Calculated properties

| Compound | Symmetry | experiment | Functional | Remark | Formation energy [eV per atom] |
|---|---|---|---|---|---|
| Co2P (dicobalt phosphide) | I4/mmm, tetragonal | Co2P (Pnma): formation enthalpy = -196 kJ/mol (298 K) | r2SCAN+rVV10 | - | -0.5 |
| WPb3S4Se4 | R3m | - | r²SCAN | - | -0.4 |
| Hf2 Pb3 S7 | I4/mmm, tetragonal | - | HSE06 | - | -0.9 |
| Cu1 Sn2 | Fm-3m, cubic | - | rSCAN | - | 0.1 |
| Co1 Nb1 | Pnma, orthorhombic | - | MACE-MPA-0 (machine-learned potential) | - | -0.1 |
| Co3Mo3Pt2 | Pmm2 | - | r²SCAN | doubtful: it includes the strain energy of another functional's geometry | 0.0 |
| Ru1 Ta1 W6 | P4/mmm, tetragonal | - | LDA | doubtful: it includes the strain energy of another functional's geometry | 0.1 |
| Au1 Sn2 Sr1 | Cmcm, orthorhombic | - | AM05 | doubtful: it includes the strain energy of another functional's geometry | -0.6 |
| AgCdSeF | P4/nmm | - | PET-MAD-S 1.6 (machine-learned potential) | - | -1.1 |
| MnB2 (manganese diboride) | P6/mmm, hexagonal | formation enthalpy = -94.2 kJ/mol (298 K) | RPA@PBEsol | doubtful: it includes the strain energy of another functional's geometry | -0.3 |
| Al1 In3 N5 Y1 | Imm2, orthorhombic | - | r²SCAN | - | -0.6 |
| Rb1 Se2 Ti1 | C2/c, monoclinic | - | PET-OMat-S (machine-learned potential) | - | -1.2 |
| N2 Pb1 Si4 Zn1 | P-6m2, hexagonal | - | rVV10 | - | 0.2 |
| LiCu4In | F-43m | - | PET-OMat-S (machine-learned potential) | - | -0.1 |
| Fe1 P1 Se1 | Immm, orthorhombic | - | PET-OMat-S (machine-learned potential) | - | -0.1 |
| Ge1 O2 Pb6 Si1 | P4/mmm, tetragonal | - | HSE06 | - | 0.0 |